At the PBEsol level, Br substituting for O (site 1 of 4) in Ba2TiO4 (P21/c) (1 in 16) shows a calculated largest spacing between adjacent energy levels near the Fermi level of 3.068 eV and a calculated energy gap between occupied and unoccupied states of 0.730 eV. According to r2SCAN, a (010)-oriented Mo₃Hf₂Si₄ surface (P2₁/c) (6.7 Å thick) has a work function of 3.8 eV. At the r2SCAN level, the Sb_Ir⁰ defect (4-fold site) in Ir₃MgSr₂Sb₄ (P4̄m2) (cell size N_atoms = 30) shows an average displacement of first-nearest-neighbor atoms away from the defect site of 0.313 Å and a maximum host-atom displacement of 0.333 Å. At the PBEsol level, the (100) surface of HfNi2Cu (I4/mmm) (3.8 Å film) shows a work function of 4.1 eV. At the r2SCAN+SOC level, a (100)-oriented SnLaMg surface (I4/mmm) (9.1 Å thick) shows a surface energy of 1.1 J/m². According to r2SCAN+D3(BJ)-ATM, benitoite-type BaSi₄O₉ has an E_f of -3.1 eV atom⁻¹. At the r2SCAN-L level, Pt substituting for Pd in Ti6PdIn (Pm-3) (1 in 4) shows a DOS near E_F (about ±0.4 eV) of 1.278 states/eV per atom. According to HISS, RhLaAsF (P4/nmm) (remark: doubtful: the average over energy may be far from the value at the Fermi level itself, and can even change the other way) has a DOS near E_F (about ±0.2 eV) of 0.172 states/eV per atom. According to HSE06, a (100)-oriented In₂CuAsS₂ surface (I4̄m2) (4.1 Å thick) has a calculated min. direct gap of 1.768 eV. According to r2SCAN, the (10-10) surface of TiNi2Si6 (P-3m1) (12.8 Å film) has a surface energy of 1.5 J/m². According to HSE06, a (110) thin film of In₂Sc₃Mg (around 8 angstroms thick, outermost indium swapped out for thallium) has a work function of 4.0 eV. According to HSE06, the V_In⁰ defect (site 4 of 4) in BiSn₂In₉ (P4/mmm) (cell size N_atoms = 24) has a DOS near E_F (about ±0.4 eV) of 0.460 states/eV per atom. At the PET-MAD-S 1.6 (machine-learned potential) level, a (010)-oriented Y₆SbTe₃S₂ surface (C2/m) (18.5 Å thick) shows a surface energy of 1.0 J/m². According to r2SCAN, Sr substituting for La in LaScC (Pmmn) (1 in 12) has a DOS near E_F (about ±0.4 eV) of 0.776 states/eV per atom. At the MACE-MPA-0 (machine-learned potential) level, the V_Fe⁰ defect in Fe₂LuSi₂ (I4/mmm) (25-site supercell, all Δμ = 0 relative to the elemental phases) shows a ΔE_f of 1.4 eV. At the r2SCAN+rVV10+SOC level, the S_Se⁰ defect (next to 3 Hf) in TaHfS₂Se₂ (P3m1) (cell size N_atoms = 24) shows a DOS near E_F (about ±0.4 eV) of 0.339 states/eV per atom.